crystal  symmetry  theory  result
rhombohedral Rb4BeAs2  R-3m, rhombohedral  r2SCAN+rVV10  mean Bader basin volume (Rb) 32.6 Å³; mean Bader basin volume (Be) 4.8 Å³; mean Bader basin volume (As) 58.9 Å³
infinite-layer SrFeO2  P4/mmm  r2SCAN+SOC  magnetic anisotropy constant -3.09 MJ/m³; magnetic anisotropy energy -1.1 meV per magnetic atom
trigonal K3I2Br  P-3m1, trigonal  r2SCAN+rVV10  energy above hull 5 meV/atom; cohesive energy 2.98 eV/atom; density 3.11 g/cm³; formation energy with spin-orbit coupling -1.773 eV/atom
orthorhombic CaLaPtAu  Amm2, orthorhombic  DFT (r2SCAN)  states at Fermi level with spin-orbit coupling 0.63 per eV per atom
cubic Cs2ZnOs(CN)6  Fm-3m, cubic  DFT (r2SCAN)  calculated band gap 4.68 eV
trigonal Ta3MoMn8  P3m1, trigonal  DFT (r2SCAN)  field gradient Vzz (Mo) 3.70 ×10²¹ V/m²; field gradient's asymmetry (Mo) 0.59; quadrupole coupling size (Mo) 1.97 MHz; highest NQR line (Mo) 0.557 MHz
trigonal Ag3O  P-31m, trigonal  DFT (r2SCAN)  interband ε2 (3 eV) 10; interband ε2 (5 eV) 4.8
orthorhombic Pd3Ag13  Amm2, orthorhombic  DFT (r2SCAN)  states at the Fermi level per eV per atom of its element (Pd 4d) 0.24; states at the Fermi level per eV per atom of its element (Ag 4d) 0.043
Ba6Zn5In  Cmmm  DFT (r2SCAN)  nearest neighbours (Ba–Zn) 3.51 Å; nearest neighbours (Ba–In) 3.61 Å
orthorhombic HfTa14Nb  Cmmm, orthorhombic  DFT (r2SCAN)  quadrupole coupling size (Nb) 13.5 MHz; highest NQR line (Nb) 2.18 MHz
Ca2CuAu3Al4  P-4m2  DFT (r2SCAN)  elastic constant (C11) 129 GPa; elastic constant (C12) 51.2 GPa; elastic constant (C13) 75.4 GPa; elastic constant (C33) 133 GPa; elastic constant (C66) 26.0 GPa
rhombohedral Mg4Ag3Zn  R-3m, rhombohedral  DFT (r2SCAN)  colour CIELAB (L*) 94; colour CIELAB (a*) -1; colour CIELAB (b*) -1; colour CIELAB (C*) 1
orthorhombic KBaVO4  Pnma, orthorhombic  DFT (r2SCAN)  field gradient Vzz (K) 0.89 ×10²¹ V/m²; field gradient's asymmetry (K) 0.24; quadrupole coupling size (K) 1.29 MHz; highest NQR line (K) 0.652 MHz; field gradient Vzz (Ba) -11.6 ×10²¹ V/m²; field gradient's asymmetry (Ba) 0.80
rhombohedral SrPuN2  R-3m, rhombohedral  DFT (r2SCAN)  mean Bader basin volume (Sr) 17.3 Å³; mean Bader basin volume (Pu) 17.4 Å³; mean Bader basin volume (N) 15.7 Å³
tetragonal Sr2PtAg  P4/mmm, tetragonal  DFT (r2SCAN)  colour CIELAB (L*) 79; colour CIELAB (a*) -4; colour CIELAB (b*) 1; colour CIELAB (C*) 4
monoclinic BaTc2O8  C2/m, monoclinic  DFT (r2SCAN)  energy above hull 0.0 meV/atom; cohesive energy 5.36 eV/atom; density 4.24 g/cm³
hexagonal Sc3Ga4Ge2  P-62m, hexagonal  DFT (r2SCAN)  mean Bader charge (Sc) 1.45 e; mean Bader charge (Ga) -0.39 e; mean Bader charge (Ge) -1.41 e
Mg2Au3Ga  P-3m1  DFT (r2SCAN)  mean Bader charge (Mg) 1.64 e; mean Bader charge (Au) -1.25 e; mean Bader charge (Ga) 0.47 e
tetragonal SrPd4Te2  P42/mnm, tetragonal  DFT (r2SCAN)  states at the Fermi level per eV per atom of its element (Sr 4d) 0.22; states at the Fermi level per eV per atom of its element (Pd 4d) 0.49; states at the Fermi level per eV per atom of its element (Te 5s) 0.028; states at the Fermi level per eV per atom of its element (Te 5p) 0.50
monoclinic C18H14N2O  C2/c, monoclinic  r2SCAN+rVV10  electron density of states mass 8.3 m_e; effective density of conduction states at 300 K 6e+20 per cm³; distance to the next conduction band 0.00 eV; hole mass 13 m_e; hole density of states mass 9.0 m_e; effective density of valence states at 300 K 6.8e+20 per cm³
FeCu2  I4/mmm  DFT (r2SCAN)  plasma frequency 7.26 eV; rms Fermi velocity 7.04 ×10⁵ m/s; resistivity times mean free path 7.50 ×10⁻¹⁶ Ω m²; lowest plasma frequency 7.24 eV; highest plasma frequency 7.28 eV; resistivity times mean free path along best axis 7.24 ×10⁻¹⁶ Ω m²
tetragonal Y2HfAl9  P4/mmm, tetragonal  DFT (r2SCAN)  unscreened plasma energy of free electrons 5.37 eV; least unscreened plasma energy over polarisations 5.25 eV; lowest plasmon 15.47 eV; sunlight absorbed by an opaque piece 39 %; daylight through a 10 nm film 17 %; width of hyperbolic range 0.00 eV
monoclinic Ba3P2S8  P21/c, monoclinic  r2SCAN+rVV10  elastic constant (C46) -2.1 GPa
monoclinic NiFe2Br8  C2/m, monoclinic  r2SCAN+U+rVV10  electron mass (along b) 10 m_e; electron mass (along c) 15 m_e
monoclinic Rb3HoTm2S6  C2/m, monoclinic  r2SCAN+rVV10 shifted to the HSE06 gap  refractive index at long wavelengths 2.15; electronic permittivity 4.61; refractive index at 589 nm 2.24; birefringence at long wavelengths 0.079; birefringence at 589 nm 0.099; Abbe number 17
CaPO3  P21/c  DFT (r2SCAN)  energy above hull 107 meV/atom; cohesive energy 5.64 eV/atom; density 2.57 g/cm³
orthorhombic SrCuMnTe3  Cmcm, orthorhombic  r2SCAN+rVV10  mean Bader basin volume (Sr) 19.8 Å³; mean Bader basin volume (Cu) 15.0 Å³; mean Bader basin volume (Mn) 13.5 Å³; mean Bader basin volume (Te) 36.4 Å³
rhombohedral La6RuIr2Pd  R3, rhombohedral  DFT (r2SCAN)  mean Bader basin volume (La) 28.0 Å³; mean Bader basin volume (Ru) 31.6 Å³; mean Bader basin volume (Ir) 34.2 Å³; mean Bader basin volume (Pd) 32.3 Å³
orthorhombic SrCaCuGe3  Fmmm, orthorhombic  DFT (r2SCAN)  field gradient Vzz (Sr) 0.33 ×10²¹ V/m²; field gradient's asymmetry (Sr) 0.92; quadrupole coupling size (Sr) 2.40 MHz; highest NQR line (Sr) 0.371 MHz; field gradient Vzz (Ca) -0.34 ×10²¹ V/m²; field gradient's asymmetry (Ca) 0.53
rhombohedral La2ScAl3  R-3m, rhombohedral  DFT (r2SCAN)  resistivity times mean free path along worst axis 39.4 ×10⁻¹⁶ Ω m²
triclinic Ac2CuIrO8  P-1, triclinic  DFT (r2SCAN)  net moment 0.00 μB/atom
Na3Co(AsO4)(CO3)  P21  r2SCAN+U  electron density of states mass 12 m_e; effective density of conduction states at 300 K 1e+21 per cm³; distance to the next conduction band of its spin 0.00 eV; hole density of states mass 19 m_e; effective density of valence states at 300 K 2e+21 per cm³; distance to the next valence band of its spin 0.03 eV